Simulation summary

Within PBEsol ΔSCF on r2SCAN+rVV10 geometries, an N atom (in a molecule with no bond to the surface; bonded to 2 C and Si; accepting an H bond from N) of intact adsorbed SiMe3(NMe2) on a-Si$_3$N$_4$ surface at coverages of 4.3 nm⁻² for NH$_2$ and 4.3 nm⁻² for NH (coverage = 0.86/nm2) (remark: its lab check passed, but had no case like this; one small patch, and a learned potential made the glass; the surface is metastable, as it has a lower form) is found to have a N 1s binding energy (referenced to the vacuum level of the adsorbate-free surface, calibrated to one measured line) of 403.30 eV and a nitrogen 1s core-electron binding energy shift (ΔCEBE) from the same level in the substrate of 2.14 eV.
Within HSE06 ΔSCF on r2SCAN+rVV10 geometries, an N atom (in C12H29N3Ta; bonded to 2 C and Ta, and to Zr of the surface) of the adsorbed product of the step O-H* + Ta(NtBu)(NEt2)3 → O-Ta(NtBu)(NEt2)2* + HNEt2 on hydroxylated monoclinic ZrO2(001), with 7.5 bridging OH per nm² (coverage 0.93 per nm²) (remark: its lab check passed, but had no case like this; the product may have lower forms) is found to have a N 1s binding energy (referenced to the vacuum level of the adsorbate-free surface, calibrated to one measured line) of 402.61 eV.
Within r2SCAN ΔSCF on r2SCAN+rVV10 geometries, an N atom (in C8H24N4Ta; bonded to 2 C and Ta, and to Hf of the surface; one of 2 alike) of the adsorbed product of the step Ta(NMe2)5 → Ta(NMe2)4* + NMe2* on clean monoclinic HfO$_2$(-111) surface (coverage = 0.76/nm2) (remark: its lab check passed, but had no case like this; the product may have lower forms) is found to have a N 1s binding energy (referenced to the vacuum level of the adsorbate-free surface, calibrated to one measured line) of 403.48 eV.
Within HSE06 ΔSCF on r2SCAN+rVV10 geometries, an N atom (bonded to 2 C and Hf, and to Al of the surface; one of 3 alike) of intact adsorbed Hf(NMe2)4 on pristine AlN(10-10) (coverage = 0.59/nm2) (remark: its lab check passed, but had no case like this; partly dissociated, with a bond stretched by over 18%) is found to have a N 1s binding energy (referenced to the vacuum level of the adsorbate-free surface, calibrated to one measured line) of 403.59 eV and a nitrogen 1s core-electron binding energy shift (ΔCEBE) from the same level in the substrate of 2.47 eV.